Calculated properties

According to HSE06, Sr2BeP2 [Cmc2_1] has a cell volume per atom of 24.6 Å³/atom.
At the HSE06 level, Zn2SnSe4 [P-42m] shows a cell volume per atom of 25.9 Å³/atom.
At the r2SCAN, of the electrons alone level, HT-copper(I) cyanide [R3m] shows a refractive index of 1.960 and an optical anisotropy Δn of 0.666. As measured, CuCN (phase not stated) has a refractive index of 2.07 (at 589 nm, greatest principal value).
At the r2SCAN level, Sr16Pb7TiO32 [P2/m] shows a ρ of 6.55 g/cm^3 and a cohesive energy per atom of 4.96 eV atom⁻¹.
At the HSE06 level, Rb2PdS6 [P4_2/m] shows a calculated smallest direct gap of 2.32 eV.
According to HSE06, Cs2TlCuF6 [Fm-3m] has a net magnetic moment μ of 0.00 Bohr magnetons per atom.
At the r2SCAN+U+rVV10 level, CrWCl6 [P-31m] shows a ρ of 3.81 g/cm^3 and an E_compound − E_competing phases of 50 meV atom⁻¹.
At the r2SCAN+U level, double perovskite Ca2CrOsO6 shows a calculated smallest direct gap of 1.53 eV.